Simulation summary

PF₃/t-MoSi₂(112), Si-terminated surface, cell cross-section 1.24 nm^2
functional: rev-vdW-DF2
work function at a coverage of 3.2 per nm²: 4.50 eV
average Bader charge per adsorbate at a coverage of 3.2 nm⁻²: -0.23 e
work function at a coverage of 4.0 per nm²: 4.44 eV
average Bader charge per adsorbate at a coverage of 4.0 nm⁻²: -0.21 e

bare Ru(0001), full inhibitor layer of (dimethylamino)trimethylsilane (bound by SiMe3(NMe2) → SiC5H14N* + ½ H2), 1.57 nm² cell, 1.9 molecules per nm²
functional: r2SCAN+rVV10
E_vac − EF: 3.06 eV

adlayer of atomic Si on Ni/Si-terminated NiSi(010) (axes b < a < c), cell cross-section 1.16 nm^2
functional: rev-vdW-DF2
remark: at best metastable in rev-vdW-DF2
work function at a coverage of 15.6 per nm²: 4.47 eV
average Bader charge per adsorbate at a coverage of 15.6 nm⁻²: 0.06 e
work function at a coverage of 17.3 per nm²: 4.55 eV
average Bader charge per adsorbate at a coverage of 17.3 nm⁻²: 0.07 e

cyclopentadienyl (Cp) adlayer on Ni(111), cell cross-section 1.32 nm^2
functional: rev-vdW-DF2
work function at a coverage of 3.0 per nm²: 3.60 eV
average Bader charge per adsorbate at a coverage of 3.0 nm⁻²: -0.44 e